We ran r2SCAN+SOC on electrons in Cu2ZnSnSe3S (P1) (remark: The undoped crystal's own electrons and holes change the coefficient by 10 μV/K or more up to 10¹⁸ per cm³ at 600 K and up to 10¹⁹ at 900 K, and the second set's often at heavier doping and lower temperature too. Those values hang on the gap, and on giving electrons and holes the same relaxation time. r2SCAN usually makes a gap too narrow. HSE06 gives these bands a gap of 0.86 eV) and found that its S (600 K, doping 1e+18 cm⁻³) is -135 μV/K, its S (600 K, doping 1e+19 cm⁻³) is -126 μV/K and its S (600 K, doping 1e+20 cm⁻³) is -106 μV/K.